First-principles data

r2SCAN run on Al2TaNbO8 (Cm) (remark: doubtful) finished: harmonic mean of the directional hole effective masses = 1.323 m₀
PBE+D3(BJ) run on arsenic trisulfide (P-1, #2), ultrathin sheet, 2-layer finished: harmonic mean of the directional hole effective masses = 0.974 m₀
r2SCAN run on TiBrCl3 (P1, #1) (remark: doubtful) finished: harmonic mean of the directional hole effective masses = 1.895 m₀
PBEsol run on SnSiO4 (P21) (remark: doubtful) finished: harmonic mean of the directional hole effective masses = 4.682 m₀
PBE run on In2TeSe (Pmn21, #31) finished: harmonic mean of the directional hole effective masses = 0.552 m₀, mixing energy relative to InSe and InTe in the Pnnm structure = 10.57 meV/atom
r2SCAN run on BiSnSbTe4 (R3m, #160) finished: harmonic mean of the directional hole effective masses = 0.077 m₀
rev-vdW-DF2 run on PbGe3STe2Se (Pm) (remark: doubtful) finished: harmonic mean of the directional hole effective masses = 0.727 m₀
PBEsol run on Li6Sb2SeS5 (P1, #1) finished: harmonic mean of the directional hole effective masses = 1.021 m₀, mixing energy relative to Li3SbS3 and Li3SbSe3 in the R-3 structure = 2.511 meV/atom
PBE run on Ca2SbCl (P3m1, #156) (remark: doubtful) finished: harmonic mean of the directional hole effective masses = 0.789 m₀
PBE run on Y3InGa3AlN8 (Pm) finished: harmonic mean of the directional hole effective masses = 2.185 m₀, mixing energy relative to In4Ga3AlN8 and Y4Ga3AlN8 in the Pm structure = 2.441 meV/atom
PBEsol run on PbSnCdCl6 (P312, #149) (remark: doubtful) finished: harmonic mean of the directional hole effective masses = 0.864 m₀
PBEsol run on MoHfO5 (Pmn21, #31) (remark: doubtful) finished: harmonic mean of the directional hole effective masses = 3.673 m₀
PBEsol run on CdZn2Mg3S3Se3 (P31m, #157) finished: harmonic mean of the directional hole effective masses = 0.340 m₀, isotropic shear modulus μ (Hill approximation) = 19.26 GPa, Young's modulus E in the Hill approximation = 52.04 GPa, frequency of the highest optical mode at Γ in the computed cell = 341.5 cm^-1, mixing energy relative to MgZnSSe and MgCdSSe in the P3m1 structure = -4.806 meV/atom, Poisson's ratio (Hill) = 0.351
PBEsol+D3(BJ) run on Al2SeS (P63mc, #186), ultrathin sheet, 3-layer finished: harmonic mean of the directional hole effective masses = 4.675 m₀
LDA (VWN) run on rhombohedral boron nitride, ultrathin sheet, 2-layer finished: harmonic mean of the directional hole effective masses = 1.291 m₀
PBEsol run on GaAlPSb (R3m) finished: harmonic mean of the directional hole effective masses = 0.145 m₀, isotropic shear modulus μ (Hill approximation) = 37.59 GPa, Young's modulus E in the Hill approximation = 94.88 GPa, elastic tensor component C11 = 124.1 GPa, elastic tensor component C12 = 41.07 GPa
PBE run on Ga5AlN6 (P31m, #157) finished: harmonic mean of the directional hole effective masses = 0.456 m₀
rev-vdW-DF2 run on GeSb2SeTe3 (R3m) (remark: doubtful: the gap is so narrow that the bands may be inverted) finished: harmonic mean of the directional hole effective masses = 0.096 m₀
AM05 run on ReK2ICl5 (I4mm, #107) (remark: doubtful) finished: harmonic mean of the directional hole effective masses = 1.817 m₀
revPBE+D3 run on In4Se3S (C2/m, #12), ultrathin sheet, thickness 1 layer finished: harmonic mean of the directional hole effective masses = 4.370 m₀
PBEsol+D3 run on Mg2GeSiN4 (Pc, #7) finished: harmonic mean of the directional hole effective masses = 1.498 m₀
PBEsol run on Li4SiGeO6 (Cm, #8) finished: harmonic mean of the directional hole effective masses = 2.582 m₀, mixing energy relative to Li2GeO3 and Li2SiO3 in the Cmc21 structure = 2.381 meV/atom
PBE run on GaScY2N4 (R3m, #160) finished: harmonic mean of the directional hole effective masses = 0.609 m₀
PBE run on AlZnScO4 (R3m, #160) (remark: doubtful) finished: harmonic mean of the directional hole effective masses = 1.080 m₀
optB88-vdW run on Y2Sc2AlInN6 (C2) finished: harmonic mean of the directional hole effective masses = 0.531 m₀
PBE+D3(BJ) run on Zr2Br5Cl3 (P1) (remark: doubtful) finished: harmonic mean of the directional hole effective masses = 1.610 m₀
PBE run on Al4Sb2AsBi (I-42m) finished: harmonic mean of the directional hole effective masses = 0.119 m₀, mixing energy relative to Al4Sb3Bi and Al4As3Bi in the P-4m2 structure = 10.38 meV/atom
revPBE+D3(BJ) run on Li4Ag4SO3 (Imm2) finished: harmonic mean of the directional hole effective masses = 1.533 m₀
PBEsol run on Cs5Rb6NaO12 (Pmm2) finished: harmonic mean of the directional hole effective masses = 3.623 m₀
PBE run on AlGa2Li3O6 (C2/m, #12) (remark: doubtful) finished: harmonic mean of the directional hole effective masses = 1.159 m₀
r2SCAN+rVV10 run on PtSn2S3Se3 (Cm, #8) finished: harmonic mean of the directional hole effective masses = 0.655 m₀
optB86b-vdW run on Sn2PbBaO6 (I-42m, #121) finished: harmonic mean of the directional hole effective masses = 1.721 m₀